DFT results

transition-state theory on optB88-vdW//r²SCAN+rVV10 gives the reaction O-H* + Hf(NEtMe)4 → O-Hf(NEtMe)3* + HNEtMe (Hf(NEtMe)4 = tetrakis(ethylmethylamido)hafnium) on hydroxylated (0001) face of hexagonal wurtzite ZnO with OH in bridging positions at 5.6 groups per nm² (1.08 nm² surface unit cell, gas-phase pressure of 10 Pa) (remark: r2SCAN+rVV10 missed its lab check on sticking probabilities; crowded by its periodic images; other bonds change too; the polar slab has an unscreened field; with estimated vibrations) a log10 of the reverse rate constant in s⁻¹ (250 °C) of 6.0 and a log10 of the reaction probability per collision (250 °C) of 0.0. transition-state theory on optB88-vdW//r²SCAN+rVV10 gives the reaction [C6H5N]H* + MoO2(acac)2 → [C6H5N]MoO2(acac)* + Hacac (MoO2(acac)2 = bis(acetylacetonato)dioxomolybdenum) at a full inhibitor layer of aniline (bound by aniline + OH* → C6H6N* + H2O; 4.5 per nm²), less one molecule per cell, on amorphous Al2O3 with 7.2 OH/nm² (1.11 nm² surface unit cell, gas-phase pressure of 10 Pa) (remark: not checked against measurements; one patch of a glass that a learned potential made; the slab has a lower form; with estimated vibrations) a log10 of the reverse rate constant in s⁻¹ (250 °C) of -0.2, a log10 of the rate constant of desorption of the gaseous product in s⁻¹ (250 °C) of 12.6 and a log10 of the reaction probability per collision (250 °C) of -12.8. transition-state theory on ωB97M-V//r²SCAN+rVV10 predicts that the reaction O-H* + HfCl4 → O-HfCl3* + HCl on hydroxylated h-La2O3(0001) with 10.0 OH nm⁻² (1.20 nm² surface unit cell, gas-phase pressure of 10 Pa) (remark: r2SCAN+rVV10 missed its lab check on sticking probabilities; a higher saddle may lie on the way; other bonds change too; the saddle may be that of another motion; the slab has a lower form; the surface has many forms, and lower ones may exist) has a log10 of the reverse rate constant in s⁻¹ (250 °C) of 12.2. transition-state theory on r²SCAN+rVV10 gives the reaction [C6H6N]* + HfCl4 → Cl* + [C6H6N]HfCl3* at a full inhibitor layer of aniline (bound by aniline → C6H6N* + ½ H2; 3.5 per nm²), less one molecule per cell, on W(110) with a (2×1) overlayer of 0.5 ML O in threefold hollow sites (1.70 nm² surface unit cell, gas-phase pressure of 10 Pa) (remark: not checked against measurements; from a constrained structure, not a true saddle; other bonds change too; with estimated vibrations) a log10 of the reverse rate constant in s⁻¹ (250 °C) of 1.1. transition-state theory on rev-vdW-DF2//r²SCAN+rVV10 predicts that the reaction MoO2(acac)2 → C10H13MoO6* + H* (by C-H scission, on the surface's metal atoms; MoO2(acac)2 = bis(acetylacetonato)dioxomolybdenum) on bare cubic TaN(100), distorted (1.54 nm² surface unit cell, gas-phase pressure of 10 Pa) (remark: this method missed its lab check on sticking probabilities; crowded by its periodic images; its electronic state is in doubt; other bonds change too; the ideal slab's distortion is peculiar to this cell) has a log10 of the reverse rate constant in s⁻¹ (250 °C) of 9.9. transition-state theory on optB88-vdW//r²SCAN+rVV10 predicts that the reaction CoCp(CO)2 → C7H4CoO2* + H* (by C-H scission; CoCp(CO)2 = dicarbonyl(cyclopentadienyl)cobalt) on bare Cu(111) (0.88 nm² cell, gas at 10 Pa) (remark: r2SCAN+rVV10 missed its lab check on sticking probabilities) has a log10 of the reverse rate constant in s⁻¹ (250 °C) of 4.5 and a log10 of the reaction probability per collision (250 °C) of -8.0. transition-state theory on ωB97M-V//r²SCAN+rVV10 gives the reaction [C4H9S]* + Y(MeCp)3 → MeCp* + [C4H9S]Y(MeCp)2 (Y(MeCp)3 = tris(methylcyclopentadienyl)yttrium) at a full inhibitor layer of butanethiol (bound by BuSH + OH* → C4H9S* + H2O; 3.3 per nm²) on amorphous HfO2 with 6.7 OH/nm² (1.19 nm² surface unit cell, gas-phase pressure of 10 Pa) (remark: not checked against measurements; from a constrained structure, not a true saddle; in the adsorbed product the ligand only bridges to the surface; one patch of a glass that a learned potential made; with estimated vibrations) a log10 of the reverse rate constant in s⁻¹ (250 °C) of 5.8. transition-state theory on r²SCAN+rVV10 predicts that the reaction Ru(acac)2(CO)2 → C12H13O6Ru* + H* (by C-H scission; Ru(acac)2(CO)2 = bis(acetylacetonato)dicarbonylruthenium) on bare Co(0001) (1.47 nm² cell, gas at 10 Pa) (remark: this method missed its lab check on sticking probabilities; a higher saddle may lie on the way; an unconfirmed saddle; from a constrained structure, not a true saddle) has a log10 of the reverse rate constant in s⁻¹ (250 °C) of 4.4 and a log10 of the reaction probability per collision (250 °C) of 0.0.